DFT results

At the GFN1-xTB (tight binding) level, trigonal GaAl2As3 (P3m1) (-2% biaxial strain parallel to (11-20)) shows a volume of 21.9 Å³ per atom.
According to PBE+D3(BJ), trigonal Al4Se3S (P3m1) (remark: doubtful) has a volume of 23.8 Å³ per atom.
At the PBEsol level, monoclinic Mg3Zn2O5 (C2/m) (+1.5% [001] uniaxial strain) shows a volume of 9.6 Å³ per atom.
According to PBE, hexagonal Zr6FeTe2 (P-62m) (+3% biaxial strain parallel to (0001)) has a volume of 22.1 Å³ per atom.